* ordered In0.75Ga0.25VO4 [C2]: PBEsol theoretical smallest direct gap 1.651 eV
* Pb3Si3N8 [P-6], (0001) biaxial strain, ε = -1.6%: GW (G0W0@r2SCAN) theoretical smallest direct gap 1.341 eV
* ordered ZnSe0.25Te0.5S0.25 [Cm], uniaxial strain ∥ [001]: -0.8%: HSE06 theoretical smallest direct gap 1.868 eV, hole mass (harmonic mean over directions) 0.330 m_e, energy relative to the unstrained cell 0.413 meV/atom, uniaxial stress, positive in tension -0.577 GPa
* VS2H [R3m]: rVV10 theoretical smallest direct gap 1.886 eV
* 1T-PtS2 [P-3m1], (10-10) biaxial strain, ε = +1%: r2SCAN+D3(BJ) theoretical smallest direct gap 1.014 eV
* GeF2O3S2 [P3121]: LDA theoretical smallest direct gap 1.060 eV
* In3Ga4AlN8 [Pm]: HSE06 theoretical smallest direct gap 1.927 eV, median energy of the optical transitions 8.013 eV
* SnO [Pmn21], shear strain of +6.75% between the [100] and [001] directions: r2SCAN+rVV10 theoretical smallest direct gap 2.327 eV [lab value: unstrained SnO (P4/nmm): smallest direct gap = 2.5 eV]
* Na2BeGeP2 [P3m1]: MN12-SX theoretical smallest direct gap 2.374 eV
* Na2LiCu3C6 [R32], in the unit cell of Na2LiAu3C6: DSH theoretical smallest direct gap 4.822 eV, median energy of the optical transitions 8.665 eV
* SnO2 [Fd-3m], -3.6% [110] uniaxial strain, lateral dimensions fixed: BLYP theoretical smallest direct gap 1.448 eV [lab value: unstrained SnO2 (P42/mnm): band gap = 3.54 eV]
* CuGaTeS [Cc], (001) biaxial strain, ε = -2%: B3PW91 theoretical smallest direct gap 2.002 eV